r2SCAN on r2SCAN+rVV10 geometries run on (101)-oriented α-cristobalite SiO2 with a single-silanol surface concentration of 4.9 × 10¹⁴ cm⁻², V atom (in Cl3V; bonded to 3 Cl, and to 2 O of the surface) of the adsorbed product of the step O-H* + VCl4 → O-VCl3* + HCl, at a coverage of 0.61/nm² (remark: the product may have lower forms) finished: ground-state partial charge on V from Bader analysis = 1.95 e, ground-state local spin moment of V = 0.98 Bohr magnetons